First-principles data

When a substitutional nickel dopant in hexagonal close-packed titanium (1 of 36 replaced) is calculated with DFT-r2SCAN, the cell length a is 2.923 Å, the c is 4.615 Å, the mean dopant–neighbour distance over the 12 closest atoms is 2.841 Å and the relative change in volume per atom is -1.396 %.
We ran DFT-HSE06 on Al substituting for Zn in Zn2MnPN4 (Fmm2) (1 in 8) (remark: doubtful: it includes the strain energy of another functional's geometry) and found that its ΔE_sub is -3.02 eV.
We ran DFT-r2SCAN on a neutral lithium interstitial defect in zinc blende gallium antimonide (F-43m) (supercell size: 32 atoms, chemical potential limit: Sb-rich) and found that its formation energy is 0.08 eV.
We ran DFT-PBEsol on the (010) surface of InGa3N3As (Cm) (3.5 Å film) and found that its ionization potential (IP) is 5.46 eV.